Simulation summary

## CuRu$_{2}$Sb$_{3}$Ti$_{3}$ (space group #44)
r²SCAN results
average volume per atom: 19 Å³ per atom

## O$_{4}$TaTb (space group #13)
r²SCAN results
average volume per atom: 12 Å³ per atom

## Mn$_{2}$PtRu (space group #123)
GGA-PBE results
average volume per atom: 14 Å³ per atom

## F$_{6}$LiTl$_{2}$Y (space group #225)
HSE results
average volume per atom: 16 Å³ per atom